{"formula": "trigonal Cs₃LaBi₂O₆", "sg": "P3̄m1", "xc": "HSE", "calculated minimum vertical gap between the valence and conduction bands [eV]": 4.07, "calculated band gap with SOC [eV]": 3.86, "calculated direct band gap with SOC [eV]": 3.86}
{"formula": "rhombohedral Ca₇SCl₁₂", "sg": "R3̄", "xc": "HSE", "calculated minimum vertical gap between the valence and conduction bands [eV]": 6.09, "calculated band gap with SOC [eV]": 6.04}
{"formula": "tetragonal Cs₂KHTe", "sg": "P4/mmm", "xc": "HSE", "calculated minimum vertical gap between the valence and conduction bands [eV]": 2.61, "calculated band gap with SOC [eV]": 2.20, "calculated direct band gap with SOC [eV]": 2.50}
{"formula": "monoclinic Li₂Pb₂US₆", "sg": "C2/m", "xc": "HSE", "calculated minimum vertical gap between the valence and conduction bands [eV]": 2.03, "calculated band gap with SOC [eV]": 1.80, "calculated direct band gap with SOC [eV]": 1.80}